DFT results

Calculations on the band of the O-H stretch of OH bonded to Si (one mode per cell) at the reacting site after the step Hf-O-H* + ZnEt2 → Hf-O-ZnEt* + C2H6 (earlier: HfCl4 binds at O-H and loses Cl as HCl, then H2O replaces the grafted group's Cl with OH, releasing HCl (three times)) on (101) surface of α-cristobalite SiO₂ with 4.9 Q³ silanols/nm² (cell covering 1.6 square nanometres) with PBEsol (remark: not checked against measurements; another conformer than in r2SCAN+rVV10; the product may have lower forms; rough, from few k-points) yield an infrared intensity (per cell, summed over both in-plane directions) of 350 km/mol.